Relaxed structures from a DFT study of perovskite CaTiO3 with 1 Ga for Ti and 1 Ta for Ti in 8 formula units; lowest arrangement found, stress-free

They can include metastable forms, forms that only their symmetry keeps from distorting, and reference structures, such as a clean host or a free molecule. Many lattices were held, and may come from another functional. Learned potentials proposed many of the starting structures, and made any amorphous part.

A crystal, started in the perovskite structure (8 Ca, 1 Ga, 24 O, 1 Ta and 6 Ti atoms), loosely relaxed in PBEsol with the lattice free:
40
Lattice="7.6402 -0.0751 0.0062 -0.075 7.6458 -0.0018 0.0062 -0.0019 7.6174" pbc="T T T"
O 2.088 2.173 0.015
O 1.433 5.488 0.009
O 6.044 3.729 1.525
O 3.754 5.314 1.522
O 7.602 1.451 1.603
O 2.161 7.576 1.608
Ti 1.865 1.811 1.882
Ti 5.683 1.82 1.917
Ti 1.827 5.641 1.869
Ta 5.664 5.634 1.897
O 3.813 2.18 2.174
O 1.533 3.784 2.183
O 7.577 5.962 2.277
O 5.292 7.546 2.264
O 1.679 1.541 3.768
O 6.064 2.058 3.779
Ca 3.491 3.801 3.837
O 5.411 5.183 3.803
O 2.261 5.865 3.79
Ca 7.472 0.085 3.866
Ca 3.615 0.162 3.857
Ca 7.517 3.838 3.873
O 3.831 2.146 5.412
O 1.577 3.797 5.43
O 7.57 5.915 5.356
O 5.344 7.543 5.354
Ti 5.692 1.763 5.719
Ga 1.888 1.852 5.7
Ti 5.65 5.588 5.719
Ti 1.824 5.685 5.663
O 7.585 1.496 5.985
O 2.128 7.558 5.976
O 5.998 3.75 6.052
O 3.781 5.372 6.062
Ca 0.149 3.521 7.544
Ca 3.928 3.531 7.54
Ca 3.811 7.401 7.543
Ca 0.186 7.537 7.542
O 5.347 1.566 7.616
O 5.927 6.092 7.609

A crystal, started in the perovskite structure (8 Ca, 1 Ga, 24 O, 1 Ta and 6 Ti atoms), relaxed in PBEsol with the lattice free:
40
Lattice="7.6146 0.0036 0.0025 0.0036 7.6427 -0.0806 0.0025 -0.0805 7.6486" pbc="T T T"
O 5.991 5.441 -0.053
O 2.279 2.26 -0.014
O 1.607 5.412 -0.027
Ca 7.602 7.395 0.065
Ca 7.588 3.755 0.213
O 0.014 1.695 1.46
O 2.216 0.012 1.591
O 5.411 0 1.602
O 3.815 5.381 1.651
Ti 1.872 1.878 1.883
Ti 1.887 5.704 1.858
Ti 5.702 5.73 1.854
Ti 5.694 1.901 1.96
O 7.604 6.08 2.059
O 1.593 3.799 2.198
O 6.02 3.815 2.165
O 3.815 2.111 2.304
Ca 3.802 0.041 3.583
Ca 3.799 4.044 3.639
O 2.187 6.038 3.735
O 1.542 1.545 3.792
O 6.081 1.585 3.789
O 5.423 6.02 3.751
Ca 7.568 3.648 3.91
Ca 7.602 7.401 3.962
O 7.583 5.453 5.327
O 2.258 3.757 5.351
O 5.379 3.767 5.365
O 3.818 1.431 5.452
Ta 1.909 1.865 5.717
Ga 1.901 5.686 5.679
Ti 5.706 5.664 5.673
Ti 5.71 1.857 5.777
O 6.041 -0.02 6.047
O 7.607 2.307 5.966
O 3.833 5.927 6.031
O 1.541 -0.025 6.084
Ca 3.813 3.974 7.409
Ca 3.84 0.075 7.541
O 5.365 2.161 7.604

A crystal, started in the perovskite structure (8 Ca, 1 Ga, 24 O, 1 Ta and 6 Ti atoms), relaxed in r2SCAN+rVV10 with the lattice free:
40
Lattice="7.625 0.0035 0.0024 0.0035 7.6472 -0.0701 0.0024 -0.0701 7.6523" pbc="T T T"
O 2.257 2.259 -0.013
O 1.627 5.417 -0.024
O 5.989 5.44 -0.045
Ca 7.623 7.414 0.068
Ca 7.615 3.769 0.205
O 7.613 1.701 1.472
O 2.198 0.007 1.591
O 5.412 -0.004 1.607
O 3.816 5.393 1.663
Ti 1.935 1.926 1.907
Ti 5.765 1.885 1.944
Ti 1.908 5.746 1.86
Ti 5.719 5.728 1.865
O 7.611 6.068 2.064
O 1.592 3.798 2.199
O 6.008 3.814 2.171
O 3.792 2.111 2.302
Ca 3.824 0.043 3.6
Ca 3.813 4.049 3.655
O 2.182 6.038 3.748
O 1.533 1.553 3.798
O 6.064 1.58 3.793
O 5.444 6.018 3.763
Ca 7.583 3.678 3.913
Ca 7.617 7.415 3.965
O 2.246 3.764 5.36
O 5.392 3.766 5.378
O 7.598 5.463 5.358
O 3.814 1.448 5.46
Ta 1.904 1.871 5.719
Ga 1.904 5.693 5.689
Ti 5.718 5.704 5.694
Ti 5.707 1.892 5.776
O 6.039 -0.023 6.05
O 7.61 2.299 5.973
O 3.836 5.931 6.021
O 1.557 -0.022 6.08
Ca 3.815 3.982 7.427
Ca 3.841 0.077 7.544
O 5.357 2.16 7.611

A crystal, started in the perovskite structure (8 Ca, 1 Ga, 24 O, 1 Ta and 6 Ti atoms), relaxed in LDA with the lattice free:
40
Lattice="7.5377 0.0039 0.0031 0.0039 7.5691 -0.088 0.0031 -0.088 7.5717" pbc="T T T"
O 5.938 5.374 -0.056
O 2.258 2.247 -0.01
O 1.588 5.348 -0.037
Ca 7.532 7.319 0.064
Ca 7.521 3.717 0.22
O 7.535 1.675 1.439
O 2.197 0.005 1.565
O 5.339 -0.006 1.584
O 3.775 5.311 1.626
Ti 1.882 5.671 1.828
Ti 5.652 5.668 1.83
Ti 1.889 1.887 1.874
Ti 5.667 1.875 1.9
O 7.526 6.026 2.035
O 1.56 3.758 2.179
O 5.959 3.772 2.154
O 3.76 2.091 2.297
Ca 3.777 0.048 3.531
Ca 3.769 4.017 3.593
O 2.176 5.984 3.694
O 5.364 5.963 3.712
O 1.501 1.516 3.75
O 6.014 1.551 3.761
Ca 7.493 3.598 3.871
Ca 7.526 7.318 3.922
O 2.245 3.716 5.283
O 5.313 3.717 5.306
O 7.511 5.385 5.26
O 3.778 1.391 5.395
Ga 1.883 5.623 5.614
Ti 5.652 5.626 5.617
Ta 1.884 1.838 5.656
Ti 5.648 1.848 5.686
O 7.522 2.29 5.916
O 1.517 -0.039 6.031
O 5.988 -0.035 6.003
O 3.793 5.866 5.973
Ca 3.778 3.934 7.316
Ca 3.806 0.086 7.453
O 5.288 2.13 7.539
